First-principles data

Task: estimate the RPBE ΔSCF on r2SCAN+rVV10 geometries result for a surface Ti atom (bonded to H and 5 N; 0.1 Å below the adsorbate-free surface's top heavy atom; one of 3 alike) beside the adsorbed product of the step SiH3* → SiH2* + H* (earlier: SiH3(NiPr2) dissociates at its bond to NiPr2) on bare, unpassivated (100) TiN (adsorbed at a surface density of 0.86 × 10¹⁴ per cm²) (remark: its lab check passed, but had no case like this; its calibration, in a metal, may not carry over; the product may have lower forms).
Answer: Ti 2p3/2 binding energy (referenced to the Fermi level, calibrated to one measured line) 454.80 eV

Task: estimate the r2SCAN ΔSCF on r2SCAN+rVV10 geometries result for a surface Ti atom (bonded to 5 O, and to F of the adsorbate; 1.3 Å below the adsorbate-free surface's top heavy atom; one of 2 alike) beside reacted F2 (split into 2 × F (on Ti)) on anatase TiO2(001) hydroxylated to 4.7 terminal OH groups/nm² (adsorbed at a surface density of 0.78 × 10¹⁴ per cm²) (remark: its lab check passed, but had no case like this; the real surface's full reconstruction is left out; its calibration, in a metal, may not carry over; other products may be lower; less sure for a transition metal in a compound).
Answer: BE(Ti 2p3/2) relative to E_vac of the surface prior to adsorption (single-line experimental calibration) 463.52 eV

Task: estimate the r2SCAN ΔSCF on r2SCAN+rVV10 geometries result for a surface Ti atom (bonded to 7 Si, and to O of the adsorbate; level with the adsorbate-free surface's top heavy atom; one of 2 alike) beside intact adsorbed Mo(CO)6 on TiSi2(001) (Strukturbericht C54, clean surface) (adsorbed at a surface density of 0.64 × 10¹⁴ per cm²) (remark: its lab check passed, but had no case like this; the thin slab distorts; the surface is metastable, as it has a lower form; its calibration, in a metal, may not carry over; at best metastable, as a reacted form is lower).
Answer: Ti 2p3/2 binding energy (referenced to the Fermi level, calibrated to one measured line) 454.02 eV